L21 ZrPd2In was studied in TM, where its E_f equals -0.73 eV/atom. Experimentally, BaTe (Fm-3m) has a formation enthalpy of -269.6 kJ/mol. Within MS-PBEl, hexagonal BaTe [P63/mmc] is found to have an E_f of -1.85 eV/atom. Within HSE06, rhombohedral ordered Ga1.5Al1.5BP4 [R3m] (remark: doubtful: it includes the strain energy of another functional's geometry) is found to have an E_f of -0.39 eV/atom. monoclinic ordered Mg0.5Cd0.5Se [Cm] was studied in SOGGA, where its E_f equals -0.82 eV/atom. rhombohedral NiPtBr6 [R-3] was studied in HSE06 (remark: not the ground state), where its E_f equals -0.51 eV/atom. Within r2SCAN+SOC, monoclinic BaPAs [P21/m] is found to have an E_f of -0.90 eV/atom. Within OFR2, orthorhombic SnGeSi [Imm2] (remark: doubtful: it includes the strain energy of another functional's geometry) is found to have an E_f of 0.08 eV/atom. Sn5S2SeTe2 [C2/m] was studied in r2SCAN-L (remark: doubtful: it includes the strain energy of another functional's geometry), where its E_f equals -0.34 eV/atom. Within rSCAN, tetragonal RuCo2NiSi8 [P4/mmm] (remark: doubtful: it includes the strain energy of another functional's geometry) is found to have an E_f of -0.36 eV/atom. Within PBEsol, Al4SiGe3P4 [Cm] is found to have an E_f of -0.32 eV/atom. rhombohedral CaIn2P2 [R-3m] was studied in PET-OMat-S (machine-learned potential), where its E_f equals -0.61 eV/atom. Within HSE06, monoclinic Ta10CoCu [C2/m] is found to have an E_f of 0.03 eV/atom. orthorhombic ordered YSb0.2As0.8 [Immm] was studied in PBEsol, where its E_f equals -1.49 eV/atom. TiMoSi3C5 [P3m1] was studied in LDA, where its E_f equals 0.06 eV/atom. Within PBEsol, tetragonal SrCuIn2Ge [I4mm] is found to have an E_f of -0.37 eV/atom. Hf2ZnGa [Fm-3m] was studied in r2SCAN, where its E_f equals -0.28 eV/atom. Within r2SCAN, tetragonal Y3Pt2Zn [P4/mmm] is found to have an E_f of -1.01 eV/atom. Within LDA, monoclinic Cs3K3BrCl2I3 [Cm] is found to have an E_f of -2.19 eV/atom. monoclinic HfZrNiS4 [Cm] was studied in r2SCAN+rVV10, where its E_f equals -1.63 eV/atom. Within mBEEF, rhombohedral CdAl4As4Te [R3m] is found to have an E_f of -0.57 eV/atom. Within r2SCAN+rVV10, trigonal Ge2NiF6 [P-3] (remark: doubtful) is found to have an E_f of -2.16 eV/atom. orthorhombic Ir2PdLi3 [Cmmm] was studied in r2SCAN+rVV10 (remark: doubtful: it includes the strain energy of another functional's geometry), where its E_f equals 0.00 eV/atom. Within HSE06, tetragonal CsSr2SbO [P4/mmm] is found to have an E_f of -1.35 eV/atom. In5P3S3 [Pmm2] was studied in r2SCAN, where its E_f equals -0.53 eV/atom.